Simulation summary

Q: What does PBE+D3(BJ) give for WMo3Te8 (space group Pm) (at 8 GPa)?
A: The lattice constant a is 6.183 Å, the lattice constant b is 3.380 Å, the lattice constant c is 12.56 Å, the density is 9.494 g/cm³, the mean distance to the nearest neighbour is 2.688 Å and the shortest distance from W to its first shell of neighbours is 2.672 Å.

Task: estimate the PBE+U result for CsCrFe4O7 (space group Cmc21).
Answer: lattice constant a 6.196 Å, lattice constant b 10.96 Å and lattice constant c 10.14 Å